Compound, Space group, System, Theory, Remark, ⁹¹Zr dipolar hyperfine term T (A∥ = a_iso + 2T) [MHz]
monoclinic zirconium dioxide, #14, "beryllium substituting for zirconium, charge -1, spin 1/2, about C1 symmetry, nucleus: Zr with 7 O at 2.04 to 2.27 Å, 2.27 Å from the atom with the most spin", DD-PBE0 on HSE06 geometries, this charge is never the stable one; the isotropic part lacks core polarization, 0.48